Computed values

Pb4SnSe2Te3 (R3m) by GFN1-xTB (tight binding) (remark: without LO-TO splitting) → highest-frequency Γ mode without LO–TO splitting 200 cm-1
NbGa (Cmmm) by WC (remark: without LO-TO splitting) → highest-frequency Γ mode without LO–TO splitting 261 cm-1